First-principles data

When Ra2SrBr6 [P-62m, no. 189] (lattice fixed to that of Ba2SrBr6) is calculated with PBEsol, the calculated E_g^dir is 3.515 eV.
Measurements on unstrained SiC (3C, F-43m) find a smallest direct gap of 6.0 eV (298 K). When 3C-SiC [F-43m, no. 216] ((111)-plane biaxial strain: +1%) is calculated with CAM-B3LYP, the calculated E_g^dir is 9.040 eV, the energy relative to the unstrained structure is 3.829 meV atom⁻¹ and the mean in-plane normal stress in the tension-positive convention is 6.120 GPa.
We ran TM on MgCd4S2Se3 [Imm2, no. 44] and found that its calculated E_g^dir is 1.176 eV.
We ran optB88-vdW on RbLiAg2Te2 [P-3m1, no. 164] and found that its calculated E_g^dir is 0.727 eV.
We ran HSE06 on Sc2Te2O6ClF [Pm] and found that its calculated E_g^dir is 4.802 eV.
When CaPb2SnTe4 [P2/m, no. 10] is calculated with PBEsol, the calculated E_g^dir is 0.498 eV.
When Al8N5P3 [P3m1] (on the lattice of Ga8N5P3) is calculated with HISS (remark: doubtful), the calculated E_g^dir is 0.325 eV.
We ran HSE06 on Sr4GeS5 [I4/mmm, no. 139] and found that its calculated E_g^dir is 1.839 eV.
When Cd2OSe [Pnma, no. 62] (lattice fixed to that of Cd2OS) is calculated with HSE06, the calculated E_g^dir is 0.440 eV.
We ran PBEsol on KRbIn2As2O [Cm, no. 8] ([010]–[100] shear strain: +2.25%) and found that its calculated E_g^dir is 0.754 eV.
When TiHfSSe3 [P3m1, no. 156] (1 GPa) is calculated with HSE12 (remark: doubtful), the calculated E_g^dir is 0.990 eV.
When Rb2NaScCl6 [Fm-3m, no. 225] is calculated with HSEsol, the calculated E_g^dir is 5.501 eV and the median energy of optical transitions is 11.50 eV.
We ran r2SCAN0 on In2Al3As5 [I-4m2] and found that its calculated E_g^dir is 2.635 eV.
We ran r2SCAN-L on Ca3SSe2 [Immm, no. 71] and found that its calculated E_g^dir is 3.035 eV.
When Li2BaTiO4 [I-42m, no. 121] is calculated with HSE06, the calculated E_g^dir is 6.262 eV.
When MgCN2 [R-3m, no. 166] (-1% uniaxial strain parallel to [0001]) is calculated with QSGW, the calculated E_g^dir is 7.397 eV.
When Sc2H2ClBr3 [P3m1] is calculated with TASK, the calculated E_g^dir is 3.442 eV.
When RhGaBr6 [C2, no. 5] is calculated with r2SCAN, the calculated E_g^dir is 2.002 eV.
When LaInF6 [R-3, no. 148] is calculated with HSE06, the calculated E_g^dir is 8.389 eV.
When unstrained CdAl2S4 (tetragonal, I-4) is measured, the band gap is 4.2 eV (approximate). When CdAl2S4 [P-42m, no. 111] (lattice fixed to that of MgAl2S4) is calculated with mTASK, the calculated E_g^dir is 4.550 eV.
When Mg2ZnO3 [P-6m2, no. 187] ((0001)-plane biaxial strain: +1%) is calculated with evGW@r2SCAN, the calculated E_g^dir is 5.470 eV.
We ran evGW0@r2SCAN on Ba2Ca2SiGeS8 [Pm] and found that its calculated E_g^dir is 4.606 eV.
When scheelite CaWO4 ((001) biaxial strain, ε_∥ = +1.5%, ε_⊥ = 0) is calculated with RS-DDH, the calculated E_g^dir is 6.755 eV.
We ran HSE06 on BaSr2ZnSi2O8 [P-3m1] (-1.5% biaxial strain in the (11-20) plane) and found that its calculated E_g^dir is 6.630 eV.